compound; case; functional; remark; result
Si(100)-(2×1):F with one F per dimer Si atom; one impact of a neutral 25 eV Cl atom, incident along the normal, aimed at a point 0.1 Å from the highest Si atom, on a line that passes 0.59 Å from F 1.5 Å above the top and 0.10 Å from Si at the top, slab at 0 K; r²SCAN; "not checked against measurements; one trajectory, not a mean"; net reaction energy of the Cl impact, relaxed slab with Cl and all ejecta at rest, against the untouched slab and free projectile 1.50 eV
m-HfO₂(1̄11) fluorinated to 18.3 F atoms/nm²; one impact of a neutral 25 eV Ar atom, incident along the normal, on a line that passes 1.88 Å from F 1.8 Å above the top and 1.18 Å from F 1.2 Å above the top, slab at 0 K; RPBE on r2SCAN geometries; "not checked against measurements; a longer run might end differently; one trajectory, not a mean; too near zero to tell its sign"; net energy change of the relaxed slab plus any departed species at rest, relative to the pristine slab and the free projectile -0.17 eV
rearranged form of bare β-Si3N4(0001); one impact of a neutral 5 eV O atom, incident along the normal, aimed at a point 0.1 Å from the highest Si atom, on a line that passes 0.10 Å from Si 0.6 Å below the top and 1.66 Å from N at the top, slab at 0 K; r²SCAN; "not checked against measurements; one trajectory, not a mean"; net reaction energy of the O impact, relaxed slab with O and all ejecta at rest, against the untouched slab and free projectile -3.53 eV
unterminated amorphous Al₂O₃; one impact of a neutral 15 eV Ar atom, incident along the normal, on a line that passes 0.79 Å from O 0.6 Å below the top and 0.88 Å from Al 1.2 Å below the top, slab at 0 K; PBEsol on r2SCAN geometries; "not checked against measurements; one trajectory, not a mean; a learned potential made the glass"; net energy change of the relaxed slab plus any departed species at rest, relative to the pristine slab and the free projectile 1.32 eV
Cl:Si₀.₅Ge₀.₅(100)-2×1 with one terminal Cl on each of the two atoms of every dimer; one impact of a neutral 25 eV Ar atom, incident along the normal, aimed at a point 0.1 Å from the highest Si atom, on a line that passes 0.64 Å from Cl 1.9 Å above the top and 0.10 Å from Si at the top, slab at 0 K; r2SCAN+rVV10 on r2SCAN geometries; "not checked against measurements; a longer run might end differently; one trajectory, not a mean"; net energy change of the relaxed slab plus any departed species at rest, relative to the pristine slab and the free projectile 5.03 eV
clean W(100); one impact of a neutral 25 eV He atom, incident along the normal, on a line that passes 1.46 Å from W at the top and 1.59 Å from W at the top, slab at 0 K; PBEsol on r2SCAN geometries; "not checked against measurements; one trajectory, not a mean; too near zero to tell its sign"; net energy change of the relaxed slab plus any departed species at rest, relative to the pristine slab and the free projectile -0.11 eV